Q: What does HSE06 on r2SCAN geometries give for an O atom (bonded to 1 In, 1 Ga and 1 Zn; to 2 In, 1 Ga and 1 Zn without the defect; 2.61 Å from the defect) at an O vacancy holding one H (charge -1; as H on metal; the missing O was bonded to 2 In and 2 Zn; nearest metals Zn at 1.7 Å, Zn at 1.9 Å, In at 2.4 Å, Zn at 2.5 Å and Ga at 3.2 Å) in amorphous In-Ga-Zn oxide (In:Ga:Zn = 3:1:1) (remark: such values missed their lab check; a learned potential made the glass; it may ionize in a larger cell; metals trap two of the electrons, and in HSE06 such forms are almost never as stable as charge +1; includes a lasting rearrangement of the glass)?
A: The ¹⁷O quadrupolar coupling constant C_Q is 5.53 MHz.

Task: estimate the HSE06 on r2SCAN geometries result for an O atom (bonded to 3 Ga; to 1 In and 2 Ga without the defect; 2.62 Å from the defect) at interstitial H (charge -1; as a hydroxyl; nearest metals Ga at 2.4 Å, Ga at 2.6 Å, In at 2.7 Å, Ga at 2.9 Å and In at 2.9 Å) in amorphous In-Ga oxide (In:Ga = 1:2) (remark: such values missed their lab check; a learned potential made the glass; metals trap two of the electrons, and in HSE06 such forms are almost never as stable as charge +1; includes a lasting rearrangement of the glass).
Answer: ¹⁷O quadrupolar coupling constant C_Q 4.49 MHz

Q: What does LAK on r2SCAN geometries give for an O atom (bonded to 3 Ga; 3.94 Å from the defect) at interstitial H (charge -1; as a hydroxyl; nearest metals Ga at 2.4 Å, Ga at 2.5 Å, Ga at 2.8 Å, Ga at 3.0 Å and Ga at 3.2 Å) in amorphous Ga-Zn mixed oxide with a molar Ga-to-Zn ratio of 5:1 (remark: such values missed their lab check; a learned potential made the glass; metals trap two of the electrons; includes a lasting rearrangement of the glass)?
A: The ¹⁷O quadrupolar coupling constant C_Q is 3.59 MHz.

Q: What does HSE06 on r2SCAN geometries give for an O atom (bonded to 4 In; 2.63 Å from the defect) at an O vacancy (charge +2; the missing O was bonded to 3 In and 1 Ga; nearest metals In at 2.2 Å, Ga at 2.2 Å, In at 2.3 Å, In at 2.5 Å and In at 3.3 Å) in amorphous In-Ga mixed oxide with a molar In-to-Ga ratio of 3:1 (remark: such values missed their lab check; a learned potential made the glass; the structure isn't a minimum in HSE06)?
A: The ¹⁷O quadrupolar coupling constant C_Q is 2.24 MHz.

Task: estimate the DFT (r2SCAN) result for an O atom (bonded to 1 In, 2 Ga and 1 Zn; 2.91 Å from the defect) at an O vacancy holding one H (charge -1; as H on metal; the missing O was bonded to 1 In and 2 Ga; nearest metals Ga at 1.9 Å, In at 2.0 Å, Ga at 2.5 Å, Zn at 2.7 Å and In at 3.1 Å) in amorphous In-Ga-Zn oxide (In:Ga:Zn = 1:2:1) (remark: such values missed their lab check; a learned potential made the glass; metals trap two of the electrons, and in HSE06 such forms are almost never as stable as charge +1; includes a lasting rearrangement of the glass).
Answer: ¹⁷O quadrupolar coupling constant C_Q -2.29 MHz and electric-field-gradient (EFG) asymmetry η 0.42

Q: What does LAK on r2SCAN geometries give for an O atom (bonded to 3 In and 1 Zn; 2.77 Å from the defect) at interstitial H (charge -1; as H on metal; nearest metals Zn at 1.6 Å, In at 1.9 Å, Zn at 2.2 Å, Zn at 3.1 Å and In at 3.2 Å) in amorphous In-Zn mixed oxide with a molar In-to-Zn ratio of 1:5 (remark: such values missed their lab check; a learned potential made the glass; usually not the lowest form at this charge; includes a lasting rearrangement of the glass)?
A: The ¹⁷O quadrupolar coupling constant C_Q is -2.28 MHz.

Task: estimate the DFT (r2SCAN) result for an O atom (bonded to 3 Ga; 2.89 Å from the defect) (the higher in coupling of 2 such) at an O vacancy holding one H (charge +1; as H on metal; the missing O was bonded to 3 Ga; nearest metals Ga at 1.7 Å, Ga at 1.9 Å, Ga at 2.8 Å, Ga at 2.9 Å and Ga at 3.2 Å) in Ga2O3 with an amorphous structure (remark: such values missed their lab check; a learned potential made the glass).
Answer: ¹⁷O quadrupolar coupling constant C_Q 6.38 MHz and electric-field-gradient (EFG) asymmetry η 0.27

Task: estimate the LAK on r2SCAN geometries result for an O atom (bonded to 1 In and 3 Zn; 3.87 Å from the defect) at an O vacancy with one H 2.4 Å away (charge -1; as H on metal; the missing O was bonded to 1 In and 3 Zn; the metals nearest to the vacant site are In at 1.7 Å, Zn at 1.8 Å, Zn at 2.0 Å, Zn at 2.3 Å and In at 3.3 Å) in amorphous In-Zn mixed oxide with a molar In-to-Zn ratio of 1:3 (remark: such values missed their lab check; a learned potential made the glass; it may ionize in a larger cell; metals trap two of the electrons, and in HSE06 such forms are almost never as stable as charge +1; the sign means little, as η is near 1).
Answer: ¹⁷O quadrupolar coupling constant C_Q 1.87 MHz

Task: estimate the HSE06 on r2SCAN geometries result for an O atom (bonded to 2 In and 1 Zn; to 3 In and 1 Zn without the defect; 2.99 Å from the defect) at an O vacancy (charge +2; the missing O was bonded to 2 In and 1 Zn; nearest metals Zn at 1.9 Å, In at 1.9 Å, In at 2.3 Å, In at 3.1 Å and In at 3.2 Å) in amorphous oxide with a metal composition of In:Ga:Zn = 4:1:1 (remark: such values missed their lab check; a learned potential made the glass).
Answer: ¹⁷O quadrupolar coupling constant C_Q -4.73 MHz

Task: estimate the HSE06 on r2SCAN geometries result for an O atom (bonded to 1 In and 2 Zn at 1.84 to 2.05 Å) in amorphous oxide with a metal composition of In:Ga:Zn = 1:3:6 (quenched, defect-free, sample ID 8) (remark: such values missed their lab check; a learned potential made the glass).
Answer: ¹⁷O quadrupolar coupling constant C_Q 5.39 MHz

Task: estimate the DFT (r2SCAN) result for an O atom (bonded to 2 Ga and 1 Zn; 3.90 Å from the defect) at an O vacancy holding one H (charge -1; as H on metal; the missing O was bonded to 2 Ga and 2 Zn; nearest metals Ga at 1.8 Å, Zn at 2.1 Å, Zn at 2.1 Å, Ga at 2.4 Å and Ga at 3.3 Å) in amorphous Ga-Zn mixed oxide with a molar Ga-to-Zn ratio of 2:1 (remark: such values missed their lab check; a learned potential made the glass; metals trap two of the electrons; includes a lasting rearrangement of the glass).
Answer: ¹⁷O quadrupolar coupling constant C_Q 4.92 MHz and electric-field-gradient (EFG) asymmetry η 0.88

Q: What does HSE06 on r2SCAN geometries give for an O atom (bonded to 1 Ga and 3 Zn; to 1 Ga and 2 Zn without the defect; 2.70 Å from the defect) at interstitial H (charge -1; as a hydroxyl; nearest metals Zn at 2.2 Å, Zn at 2.4 Å, Zn at 2.4 Å, Zn at 2.5 Å and Zn at 2.6 Å) in amorphous Ga-Zn oxide (Ga:Zn = 1:2) (remark: such values missed their lab check; a learned potential made the glass; metals trap two of the electrons, and in HSE06 such forms are almost never as stable as charge +1; includes a lasting rearrangement of the glass)?
A: The ¹⁷O quadrupolar coupling constant C_Q is -3.28 MHz.

Task: estimate the HSE06 on r2SCAN geometries result for an O atom (of a hydroxyl; neighbours In at 2.23 Å (which has 5 O), In at 2.25 Å (5 O), In at 2.29 Å (6 O); H at 0.993 Å; 0.99 Å from the defect) at interstitial H (charge +1; as a hydroxyl; nearest metals Zn at 2.3 Å, In at 2.6 Å, In at 2.7 Å, In at 2.8 Å and In at 3.0 Å) in amorphous In-Zn mixed oxide with a molar In-to-Zn ratio of 2:1 (remark: such values missed their lab check; a learned potential made the glass).
Answer: ¹⁷O quadrupolar coupling constant C_Q -4.82 MHz and electric-field-gradient (EFG) asymmetry η 0.28

Q: What does HSE06 on r2SCAN geometries give for an O atom (bonded to 2 In and 1 Ga; 3.84 Å from the defect) at an O vacancy (charge +2; the missing O was bonded to 1 Ga and 2 Zn; nearest metals Zn at 2.1 Å, Ga at 2.1 Å, Zn at 2.9 Å, In at 2.9 Å and Ga at 3.1 Å) in melt-quenched amorphous InGaZnO4 (quench rate 3 K/ps) (remark: such values missed their lab check; a learned potential made the glass; includes a lasting rearrangement of the glass)?
A: The ¹⁷O quadrupolar coupling constant C_Q is 4.87 MHz.

Task: estimate the DFT (r2SCAN) result for an O atom (bonded to 2 In and 1 Ga at 1.85 to 2.28 Å) in amorphous In-Ga mixed oxide with a molar In-to-Ga ratio of 2:1 (quenched, defect-free, sample ID 5) (remark: such values missed their lab check; a learned potential made the glass).
Answer: ¹⁷O quadrupolar coupling constant C_Q 4.92 MHz and electric-field-gradient (EFG) asymmetry η 0.50

Task: estimate the LAK on r2SCAN geometries result for an O atom (bonded to 1 Ga and 2 Zn; 2.69 Å from the defect) at an O vacancy holding two H (charge 0; as two H on metals; the missing O was bonded to 2 Ga and 1 Zn; nearest metals Ga at 1.7 Å, Ga at 2.0 Å, Zn at 2.4 Å, Zn at 3.0 Å and Zn at 3.3 Å) in amorphous Ga-Zn mixed oxide with a molar Ga-to-Zn ratio of 1:1 (remark: such values missed their lab check; a learned potential made the glass).
Answer: ¹⁷O quadrupolar coupling constant C_Q 4.85 MHz